| compound | symmetry | case | method | remark | result |
|---|---|---|---|---|---|
| 4H-SiC | P6₃mc, no. 186 | P_C-V_Si complex, 4H, q = -3, Si site with 4 C at 1.88–1.89 Å and C site with 4 Si at 1.89 Å | r²SCAN | such values missed their lab check; the frozen core may make Si's shifts 10 to 20% too large | ΔE_B(Si 2p) relative to the perfect crystal (initial state, mean of 3 atoms 2.6 Å from the defect centre) -1.19 eV; ΔE_B(Si 2p) relative to the perfect crystal (initial state, mean of 6 atoms 3.1 Å from the defect centre) -1.49 eV; ΔE_B(Si 2p) relative to the perfect crystal (initial state, mean of 3 atoms 3.6 Å from the defect centre) -1.56 eV |
| tetragonal ZrSiO₄ | I4₁/amd, no. 141 | La_Zr defect, q = -1 | r²SCAN | such values missed their lab check; the frozen core may make Si's shifts 10 to 20% too large | ΔE_B(Si 2p) relative to the perfect crystal (initial state, mean of 2 atoms 3.1 Å from the defect centre) -0.45 eV; initial-state ΔBE(Si 2p) vs. defect-free crystal (single atom at r = 3.7 Å from defect center) -0.42 eV |
| β-Si₃N₄ | P6₃/m, no. 176 | Hf_Si-V_N complex, charge q = -1, host site N (CN 3, d(N–Si) = 1.73 Å) | r²SCAN | such values missed their lab check; the frozen core may make Si's shifts 10 to 20% too large | initial-state Si 2p BE shift vs. pristine bulk (one atom at 2.1 Å from the defect center, lower-valued of 2 distinct environments there) -1.63 eV; initial-state Si 2p core-level shift (CLS, binding-energy scale) from pristine bulk for one atom in the shell 2.1 Å from the defect center, higher in value of the shell's 2 site classes -1.57 eV; ΔE_B(Si 2p) relative to the perfect crystal (initial state, mean of 2 atoms 3.2 Å from the defect centre) -0.67 eV; initial-state ΔBE(Si 2p) vs. defect-free crystal (single atom at r = 3.6 Å from defect center) -0.73 eV |